| compound | symmetry | case | observed | functional | remark | result |
|---|---|---|---|---|---|---|
| ZrTaC2 | P4/mmm, no. 123 | - | - | WC | - | D(E) averaged from about 0.4 eV below to about 0.4 eV above E_F 0.264 states/eV per atom |
| (010)-oriented TiVWN3 surface | Amm2, no. 38 | d_slab = 4.3 Å | - | PBE | - | D(E) averaged from about 0.2 eV below to about 0.2 eV above E_F 0.693 states/eV per atom |
| SnPtS2Se2 | Pm | sheet, 2 layers | - | LDA | doubtful | E_vac − E_VBM 5.49 eV |
| CaF2 | Fm-3m, no. 225 | Se_F center, on 1 of 16 sublattice sites | undoped CaF2 (Fm-3m): band gap = 12.5 eV | PBEsol | doubtful: the cells may differ in a second way, such as a distortion that only some of them made, so their differences needn't come from the stated change | theoretical widest band gap in the vicinity of the Fermi level 4.665 eV; theoretical occupied-unoccupied gap 0.000 eV |
| IrPtNiAl3 | P4mm, no. 99 | Ni_Al^0 center (next to 5 Al, 4 Ni and 4 Pt), 24-atom supercell, referenced to the pure elements | - | PET-OMat-S (machine-learned potential) | - | formation enthalpy 0.95 eV |
| WMo2 | Fmmm | (010) surface, 8.9 Å film | - | rev-vdW-DF2 | - | work function φ 4.90 eV |
| (110)-oriented PtNiAl2 surface | Pmmm, no. 47 | d_slab = 8.5 Å | - | PBE | doubtful | D(E) averaged from about 0.2 eV below to about 0.2 eV above E_F 0.504 states/eV per atom |
| cubic La2O3 | Ia-3, no. 206 | - | La2O3 (hexagonal, P-3m1): formation enthalpy = -428.7 kcal/mol (298.15 K) | PBEsol | - | formation enthalpy -3.46 eV atom⁻¹ |